Calculated properties

Compound & System & Theory & Remark & Result \\
\hline
thermal ALD of ZrSi2 on Si-terminated ZrSi2(021) (axes c < a < b) from Zr(N(CH3)2)4, then Si2Cl6, then H2 & doses: 10 Pa for 2 s then 100 Pa for 10 s then 100 Pa for 10 s, with 5 s purges & a mean-field microkinetic model on RPBE//rev-vdW-DF2 (worse than guessing on published processes) & this model missed its lab check; growth from the precursor alone may be false; the model has no sink for the precursor's carbon, so any that stays limits growth; no growth of ZrSi2; that may be false, as this functional puts deposition too far uphill & net areal density of Si atoms added per cycle at 400 °C 0.00 atoms/nm²; net areal density of Zr atoms added per cycle at 400 °C 0.00 atoms/nm² \\
thermal ALD of TiSi$_{2}$ from TiF$_{4}$ first, then SiH$_{4}$, then H$_{2}$, on an Si-terminated C49-TiSi$_{2}$(021) surface with a < c < b & doses: 10 Pa for 2 s then 100 Pa for 10 s then 100 Pa for 10 s, with 5 s purges & a mean-field microkinetic model on r²SCAN+rVV10//rev-vdW-DF2 (worse than guessing on published processes) & this model missed its lab check; some by-products' volatility is assumed; self-limited growth; the amount may depend on the film's assumed reach; the outcome rests on a by-product's vapour pressure, which is very unsure & net areal density of Si atoms added per cycle at 400 °C 20 atoms/nm²; net areal density of Ti atoms added per cycle at 400 °C 10 atoms/nm² \\